Formula  Symmetry  Method  K<sub>0</sub> [GPa]
WTaNa5Se8  P-4, #81  r2SCAN+rVV10  20